Within r2SCAN, Zr2Ni3Si [P6_3/mmc] is found to have an average vacancy-set energy of 1.47 eV.

Within r2SCAN, Zr2MoAl3 [R-3m] is found to have an average vacancy-set energy of 2.40 eV.

Within r2SCAN+rVV10, Sr2IrBe [R3m] is found to have an average vacancy-set energy of 1.59 eV.

Within r2SCAN, SrCaLaCu2ZnSi3 [P6_3mc] is found to have an average vacancy-set energy of 1.91 eV.

Within r2SCAN, Zr2NbSi2 [C2/m] is found to have an average vacancy-set energy of 2.66 eV.

Sc4Zr2Cu8Be12Zn3 [C2/m] was studied in r2SCAN, where its average vacancy-set energy equals 1.81 eV.

Within r2SCAN, Lu2Y3Ge5 [Cmcm] is found to have an average vacancy-set energy of 1.76 eV.

Zr2TiSi2 [P4/mbm] was studied in r2SCAN, where its average vacancy-set energy equals 2.87 eV.

TaPd12Al3 [P4/mmm] was studied in r2SCAN, where its average vacancy-set energy equals 1.18 eV.

Within r2SCAN, L12 VRh3 is found to have an average vacancy-set energy of 2.52 eV.

Within r2SCAN, Zr5ZnGe3 [P63/mcm] is found to have an average vacancy-set energy of 1.85 eV.

Within r2SCAN, MnFeCo2 [Fm-3m] is found to have an average vacancy-set energy of 2.29 eV.

Within r2SCAN, Zr3NbMoMnGe3 [Imm2] is found to have an average vacancy-set energy of 2.40 eV.

MgZr12Al3 [Im-3m] was studied in r2SCAN, where its average vacancy-set energy equals 2.40 eV.

Within r2SCAN, Ti2Si [P-62m] is found to have an average vacancy-set energy of 2.20 eV.

Within r2SCAN, Sc2Ti3Si4 [Pnma] is found to have an average vacancy-set energy of 2.33 eV.

Within r2SCAN, Zr4Fe6AlSi [P-3m1] is found to have an average vacancy-set energy of 2.82 eV.

Ni5Al6 [Immm] was studied in r2SCAN, where its average vacancy-set energy equals 1.13 eV.

Y2Ge3 [Fmmm] was studied in r2SCAN, where its average vacancy-set energy equals 1.70 eV.

Within r2SCAN, BaZnGe [P-6m2] is found to have an average vacancy-set energy of 1.71 eV.

Within r2SCAN, BaHg [Pm-3m] is found to have an average vacancy-set energy of 0.98 eV.

Within r2SCAN, Sc4MgCu4Zn [P4/m] is found to have an average vacancy-set energy of 1.38 eV.

Fe2Co [P-3m1] was studied in r2SCAN, where its average vacancy-set energy equals 1.96 eV.

SrY3Si4 [P-1] was studied in r2SCAN+rVV10, where its average vacancy-set energy equals 1.69 eV.